orthorhombic NiSi (Pnma, orthorhombic), P_i diffusion, at rest P takes a site of Si and pushes that atom out | RPBE on rescaled r2SCAN geometries (remark: not checked against measurements; the lowest interstitial has a host atom off its site, which may take a high barrier to reach; in the undisturbed crystal it would dissolve less, bind to vacancies much more strongly and perhaps move faster; reaching this path from the most stable site may cost more) | migration barrier for diffusion in three dimensions (without zero-point energy): 1.64 eV | migration barrier for diffusion in three dimensions (with zero-point energy from r2SCAN): 1.62 eV
Ni3Al (Pm-3m), Br migration by the interstitial mechanism, on the way Br takes a site of Ni and pushes that atom out | r2SCAN meta-GGA (remark: not checked against measurements; run without spin, though r2SCAN would give the crystal moments; the small cell strains the interstitial, raising its energy; the small cell strains the saddle, raising its energy) | migration barrier for diffusion in three dimensions (without zero-point energy): 0.76 eV | migration barrier for diffusion in three dimensions (with zero-point energy): 0.75 eV
cubic RuSi (Pm-3m, cubic), I_i diffusion, at rest I takes a site of Si and pushes that atom out | r2SCAN meta-GGA (remark: not checked against measurements; the small cell strains the interstitial, raising its energy; the small cell strains the saddle, raising its energy) | migration barrier for diffusion in three dimensions (without zero-point energy): 1.80 eV | migration barrier for diffusion in three dimensions (with zero-point energy): 1.80 eV
cubic Mo3Si (Pm-3n, cubic), P_i diffusion | PBEsol on rescaled r2SCAN geometries (remark: not checked against measurements) | migration barrier for diffusion in three dimensions (without zero-point energy): 0.13 eV | migration barrier for diffusion in three dimensions (with zero-point energy from r2SCAN): 0.11 eV
tetragonal IrO2 (P4_2/mnm, tetragonal), N_i diffusion, at rest N takes a site of O and pushes that atom out | r2SCAN+rVV10 on rescaled r2SCAN geometries (remark: not checked against measurements) | migration barrier for diffusion in three dimensions (without zero-point energy): 2.38 eV | migration barrier for diffusion in three dimensions (with zero-point energy from r2SCAN): 2.31 eV
tetragonal O2Ru (P4_2/mnm, tetragonal), S_i diffusion | r2SCAN meta-GGA (remark: not checked against measurements; run without spin, though r2SCAN would give the crystal moments; a lower path may have been missed) | migration barrier for diffusion in three dimensions (without zero-point energy): 1.74 eV | migration barrier for diffusion in three dimensions (with zero-point energy): 1.68 eV
cubic AlNi (Pm-3m, cubic), I_i diffusion, at rest I takes a site of Al and pushes that atom out | PBEsol on rescaled r2SCAN geometries (remark: not checked against measurements; the lowest interstitial has a host atom off its site, which may take a high barrier to reach; the small cell strains the interstitial, raising its energy; the small cell strains the saddle, raising its energy; reaching this path from the most stable site may cost more) | migration barrier for diffusion in three dimensions (without zero-point energy): 0.63 eV | migration barrier for diffusion in three dimensions (with zero-point energy from r2SCAN): 0.62 eV
Ti2AlN (P63/mmc), O migration by the interstitial mechanism | r2SCAN+rVV10 on rescaled r2SCAN geometries (remark: not checked against measurements) | migration barrier for diffusion in three dimensions (without zero-point energy): 5.65 eV | migration barrier for diffusion in three dimensions (with zero-point energy from r2SCAN): 5.64 eV
cubic NW (Pm-3m, cubic), B_i diffusion | PBEsol on rescaled r2SCAN geometries (remark: not checked against measurements; a lower path may have been missed) | migration barrier for diffusion in three dimensions (without zero-point energy): 5.34 eV | migration barrier for diffusion in three dimensions (with zero-point energy from r2SCAN): 5.31 eV
orthorhombic Si2Ti (Fddd, orthorhombic), I_i diffusion, at rest I takes a site of Si and pushes that atom out | r2SCAN+rVV10 on rescaled r2SCAN geometries (remark: not checked against measurements; the small cell strains the interstitial, raising its energy; the small cell strains the saddle, raising its energy; one hop wasn't confirmed by a DFT saddle, so a barrier may be higher) | migration barrier for diffusion in three dimensions (without zero-point energy): 3.19 eV | migration barrier for diffusion in three dimensions (with zero-point energy from r2SCAN): 3.18 eV
cubic Ni3Si (Pm-3m, cubic), Ar_i diffusion, at rest Ar takes a site of Si and pushes that atom out | r2SCAN meta-GGA (remark: not checked against measurements; the lowest interstitial has a host atom off its site, which may take a high barrier to reach; in the undisturbed crystal it would dissolve less, bind to vacancies more strongly and perhaps move faster; the small cell strains the interstitial, raising its energy; the small cell strains the saddle, raising its energy; reaching this path from the most stable site may cost more) | migration barrier for diffusion in three dimensions (without zero-point energy): 0.72 eV | migration barrier for diffusion in three dimensions (with zero-point energy): 0.71 eV
trigonal NTa2 (P-31m, trigonal), Br_i diffusion | r2SCAN meta-GGA (remark: not checked against measurements; the lowest interstitial has a host atom off its site, which may take a high barrier to reach; in the undisturbed crystal it would dissolve less, bind to vacancies more strongly and perhaps move faster; the small cell strains the interstitial, raising its energy; the small cell strains the saddle, raising its energy; reaching this path from the most stable site may cost more) | migration barrier for diffusion in three dimensions (without zero-point energy): 2.27 eV | migration barrier for diffusion in three dimensions (with zero-point energy): 2.27 eV
hexagonal AlCTi2 (P6_3/mmc, hexagonal), N_i diffusion | RPBE on rescaled r2SCAN geometries (remark: not checked against measurements; reaching this path from the most stable site may cost more) | migration barrier for diffusion in three dimensions (without zero-point energy): 3.32 eV | migration barrier for diffusion in three dimensions (with zero-point energy from r2SCAN): 3.29 eV
cubic CoSi2 (Fm-3m, cubic), B_i diffusion, at rest B takes a site of Co and pushes that atom out | RPBE on rescaled r2SCAN geometries (remark: not checked against measurements; the lowest interstitial has a host atom off its site, which may take a high barrier to reach; in the undisturbed crystal it would dissolve less, bind to vacancies much more strongly and perhaps move faster; reaching this path from the most stable site may cost more) | migration barrier for diffusion in three dimensions (without zero-point energy): 2.05 eV | migration barrier for diffusion in three dimensions (with zero-point energy from r2SCAN): 2.06 eV